With DFT-PBE, we obtain for TbCo2B2 [I4/mmm] a shear modulus μ of 106.2 GPa and a Young's modulus of elasticity of 256 GPa.
With DFT (r2SCAN), we obtain for LaRu2B2 [Fddd] (NM calculation) a shear modulus μ of 58 GPa and a Young's modulus of elasticity of 158 GPa.
With DFT-PBE, we obtain for NaLuS2 [R-3m] a shear modulus μ of 32.2 GPa and a Young's modulus of elasticity of 79 GPa.
With DFT-PBE, we obtain for WC-type ZrS a shear modulus μ of 87 GPa and a Young's modulus of elasticity of 216 GPa.
With DFT (r2SCAN), we obtain for ScRuRhSb [F-43m] a shear modulus μ of 60 GPa and a Young's modulus of elasticity of 161 GPa.
With DFT-PBE, we obtain for ScAsO4 [P2/c] a shear modulus μ of 81.5 GPa and a Young's modulus of elasticity of 211 GPa.
Calculations on CuScS2 [R3m] with DFT (r2SCAN) yield a shear modulus μ of 35.8 GPa and a Young's modulus of elasticity of 94.8 GPa.
With DFT (r2SCAN), we obtain for Ti7Ru9Sn4 [I-4] a shear modulus μ of 105 GPa and a Young's modulus of elasticity of 269 GPa.
With r2SCAN+U, we obtain for cubic UO2 a shear modulus μ of 87 GPa and a Young's modulus of elasticity of 228 GPa. When it is measured, the shear modulus is 83.41 GPa (fluorite, 296 K, Hill average of measured single-crystal constants, ultrasonic pulse) and the Young's modulus is 192.9 GPa (ceramic, 298 K, sample density 10.37 g/cm3).
Calculations on GdMgCuAu [F-43m] with DFT-PBE yield a shear modulus μ of 10 GPa and a Young's modulus of elasticity of 30 GPa.
With DFT (r2SCAN), we obtain for HfZrCu2P2 [P-3m1] a shear modulus μ of 96 GPa and a Young's modulus of elasticity of 242 GPa.
Calculations on La3RhPtAu4 [Amm2] with DFT (r2SCAN) yield a shear modulus μ of 11 GPa and a Young's modulus of elasticity of 31 GPa.